Calculated properties

r2SCAN ΔSCF on r2SCAN+rVV10 geometries predicts that a C atom (in C6H18N3Zr; bonded to 3 H and N; C-N 1.45 Å; one of 5 alike) of the adsorbed product of the step Zr(NMe2)4 → Zr(NMe2)3* + NMe2* on bare Ge(100) in the p(2×2) buckled-dimer reconstruction (adsorbed at a surface density of 0.78 × 10¹⁴ per cm²) (remark: not checked against measurements; the product may have lower forms) has a C 1s core-level shift (CLS) vs. gas-phase Zr(NMe2)4 C bonded to 3 H and N, mean of 8 alike atoms of 0.28 eV, an initial-state part of the C 1s shift (relative to C bonded to 3 H and N in gaseous Zr(NMe2)4, a mean over 8 such atoms) of 1.45 eV and a screening contribution to the C 1s CLS vs. C bonded to 3 H and N in gas-phase tetrakis(dimethylamido)zirconium, mean of 8 such atoms of -1.17 eV.

HSE06 ΔSCF on r2SCAN+rVV10 geometries predicts that a C atom (in C4H12N2Zr; bonded to 3 H and N; one of 4 alike) of the adsorbed product of the step O-H* + O-Zr(NMe2)3* → (O)2Zr(NMe2)2* + HNMe2 (earlier: Zr(NMe2)4 binds at O-H and loses NMe2 as HNMe2) on hydroxylated monoclinic ZrO2(-111), with 4.5 bridging OH per nm² (coverage 0.75 per nm²) (remark: not checked against measurements; the product may have lower forms) has a C 1s core-level shift (CLS) vs. gas-phase Zr(NMe2)4 C bonded to 3 H and N, mean of 8 alike atoms of -0.82 eV.

r2SCAN ΔSCF on r2SCAN+rVV10 geometries gives a C atom (in C12H28HfO4; bonded to 3 H and C; one of 8 alike) of reacted Hf(OiPr)4 (split into C9H21HfO3 (on O) and C3H7O (on Si)) on amorphous SiO2 surface at a coverage of 4.1 OH per nm² (adsorbed at a surface density of 0.34 × 10¹⁴ per cm²) (remark: not checked against measurements; one small patch, and a learned potential made the glass; the surface is metastable, as it has a lower form; other products may be lower) a core-level C 1s binding-energy shift (relative to C bonded to 3 H and C in gaseous Hf(OiPr)4) of -0.12 eV, an initial-state part of the C 1s shift (relative to C bonded to 3 H and C in gaseous Hf(OiPr)4) of 0.30 eV and a final-state (screening) part of the C 1s shift (relative to C bonded to 3 H and C in gaseous Hf(OiPr)4) of -0.42 eV.

HSE06 ΔSCF on r2SCAN+rVV10 geometries predicts that a C atom (in CHO; bonded to H and O, and to N of the surface) of reacted HCOOH (split into OH (on Si) and CHO (on N and Si)) on pristine β-Si3N4(0001) (adsorbed at a surface density of 0.67 × 10¹⁴ per cm²) (remark: not checked against measurements; the surface is metastable, as it has a lower form; other products may be lower; less sure, as electrons probably drifted into a level that the hole pulls down) has a C 1s CLS (ref. C bonded to H and 2 O in HCOOH gas) of -1.73 eV.

r2SCAN ΔSCF on r2SCAN+rVV10 geometries gives a C atom (bonded to 3 H and C; one of 2 alike) of intact adsorbed HNEt2 on adsorbate-free Cu (111) facet (adsorbed at a surface density of 1.14 × 10¹⁴ per cm²) (remark: not checked against measurements; the hole is probably overscreened in this small cell) a core-level C 1s binding-energy shift (relative to C bonded to 3 H and C in gaseous HNEt2, after adding the adsorbate-free surface's work function) of -0.73 eV and a final-state (screening) part of the C 1s shift (relative to C bonded to 3 H and C in gaseous HNEt2, after adding the adsorbate-free surface's work function) of -2.12 eV.

HSE06 ΔSCF on r2SCAN+rVV10 geometries predicts that a C atom (in C3H9Si; bonded to 3 H and Si; one of 3 alike) of reacted SiMe3Cl (split into C3H9Si (on O) and Cl (on Al)) on (1-102) face of alpha-phase Al2O3, hydroxylated to 4.1 terminally bound and 4.1 bridge-bonded OH per nm² (adsorbed at a surface density of 0.82 × 10¹⁴ per cm²) (remark: not checked against measurements; other products may be lower) has a ΔBE(C 1s) vs. C bonded to 3 H and 1 Si in Me3SiCl(g) of -0.67 eV.

HSE06 ΔSCF on r2SCAN+rVV10 geometries predicts that a C atom (bonded to H and 2 C; one of 5 alike) of intact adsorbed aniline on hydroxylated anatase TiO2(001) at a terminal OH coverage of 4.7 nm⁻² (adsorbed at a surface density of 0.78 × 10¹⁴ per cm²) (remark: not checked against measurements; the real surface's full reconstruction is left out) has a core-level C 1s binding-energy shift relative to C bonded to H and 2 C in gaseous aniline, a mean over 5 such atoms of 0.02 eV.

r2SCAN ΔSCF on r2SCAN+rVV10 geometries gives a C atom (bonded to 3 H and Al; C-Al 1.98 Å) of intact adsorbed AlMe3 on bare monoclinic HfO2(001) (coverage 0.95 per nm²) (remark: not checked against measurements; the surface is metastable, as it has a lower form; at best metastable, as a reacted form is lower) a chemical shift of the carbon 1s binding energy relative to carbon bound to 3 H and Al in vapour-phase trimethylaluminium of -0.91 eV, an initial-state contribution to the C 1s core-level shift relative to C bonded to 3 H and Al in gas-phase AlMe3 of 0.32 eV and a final-state (screening) contribution to the C 1s core-level shift relative to C bonded to 3 H and Al in gaseous AlMe3 of -1.23 eV.

HSE06 ΔSCF gives a C atom (bonded to 2 H at 1.09 Å and 2 Si at 1.93 to 1.97 Å; bonded to the added H; 1.3 Å into the amorphous SiO2 from the interface at the Si face (0001) of 4H-SiC) at interstitial H (charge 0; spin moment 1 μB; 1.5 Å into the amorphous SiO2 from the interface at the Si face (0001) of 4H-SiC) in a stack of 4H-SiC substrate with its polar faces covered by nitrided SiO2 (remark: atoms' shifts narrowly missed their lab check; one small model of the interface; the mean of any spin-split line; includes a wider rearrangement of the stack; atoms move off their sites; includes this model's interface dipole) a C 1s BE shift (reference: mean peak position inside defect-free 4H-SiC) of 0.46 eV.

RPBE ΔSCF on r2SCAN+rVV10 geometries gives a C atom (in C3H10NSi; bonded to 3 H and Si; one of 3 alike) of the adsorbed product of the step SiMe3(NHSiMe3) → SiMe3* + NHSiMe3* on pristine TiN (100) facet (adsorbed at a surface density of 0.86 × 10¹⁴ per cm²) (remark: not checked against measurements; the program warned about the relaxation's electronic state; the product may have lower forms; the hole is probably overscreened in this small cell; a charge-transfer final state, so the main line may lie higher) a core-level C 1s binding-energy shift (relative to C bonded to 3 H and Si in gaseous SiMe3(NHSiMe3), after adding the adsorbate-free surface's work function) of -1.55 eV.

HSE06 ΔSCF on r2SCAN+rVV10 geometries predicts that a C atom (in C2H3O2; bonded to 2 O and C) of the adsorbed product of the step OH* + AcOH → OAc* + H2O on In2O3(111) (bixbyite, hydroxylated, bridging OH: 3.4 nm⁻²) (adsorbed at a surface density of 0.56 × 10¹⁴ per cm²) (remark: not checked against measurements; the product may have lower forms; less sure, as electrons probably drifted into a level that the hole pulls down) has a C 1s BE shift (reference: C attached to C and 2 O in AcOH vapor) of -2.20 eV.

PBEsol ΔSCF on r2SCAN+rVV10 geometries predicts that a C atom (in C4H10Al; bonded to 3 H and C; one of 2 alike) of the adsorbed product of the step O-H* + AlEt3 → O-AlEt2* + C2H6 on hydroxylated hexagonal La2O3(0001) (10.0 OH/nm²) (adsorbed at a surface density of 0.83 × 10¹⁴ per cm²) (remark: not checked against measurements; one of several forms of this termination; the surface is metastable, as it has a lower form; the product may have lower forms; a little less sure, as it converged slowly) has a C 1s core-level shift with respect to C bound to 3 H and one C in gas-phase triethylaluminum of -1.61 eV.

HSE06 ΔSCF on r2SCAN+rVV10 geometries gives a C atom (in CH3; bonded to 3 H, and to Si of the surface) of reacted AlMe2Cl (split into CH3AlCl (on Si) and CH3 (on Si)) on clean Si(111)-(2×2) adatom–rest-atom surface (adsorbed at a surface density of 0.65 × 10¹⁴ per cm²) (remark: not checked against measurements; the real surface's full reconstruction is left out; other products may be lower) a C 1s photoelectron binding-energy shift ΔE_b, taking C bonded to 3 H and Al in gaseous AlCl(CH3)2 as zero of -1.00 eV.

PBEsol ΔSCF on r2SCAN+rVV10 geometries predicts that a C atom (in C3H9Si; bonded to 3 H and Si; one of 3 alike) of reacted SiMe3Cl (split into C3H9Si (on O) and Cl (on Ga)) on OH-covered β-Ga2O3(010) (terminal hydroxyl density 5.8 nm⁻², bridging hydroxyl density 5.8 nm⁻²) (adsorbed at a surface density of 0.73 × 10¹⁴ per cm²) (remark: not checked against measurements; other products may be lower) has a ΔBE(C 1s) vs. C bonded to 3 H and 1 Si in Me3SiCl(g) of -0.82 eV.

PBEsol ΔSCF on r2SCAN+rVV10 geometries predicts that a C atom (in C2H5; bonded to 3 H and C) of reacted GaEt3 (split into C4H10Ga (on As) and C2H5 (on Ga)) on bare GaAs(110) (coverage 0.74 per nm²) (remark: not checked against measurements; other products may be lower) has a carbon 1s core-electron binding energy shift (ΔCEBE) relative to the C site bonded to 3 H and one C in gaseous Ga(C2H5)3 of -1.06 eV.

PBEsol ΔSCF on r2SCAN geometries predicts that the F_C-Ge_Si associate in 4H-SiC (space group #186) (4H polytype, charge +1, on the C site with 4 Si at 1.89 Å and the Si site with 4 C at 1.89 to 1.90 Å, atom: C with 3 Si at 1.88 to 1.91 Å and 1 Ge at 2.05 Å, 2.0 Å from the defect) (remark: such values missed their lab check) has a carbon 1s core-electron binding energy minus its value at the same site in the defect-free lattice of 0.48 eV and a C 1s binding energy minus its site-averaged value in the defect-free lattice of 0.51 eV.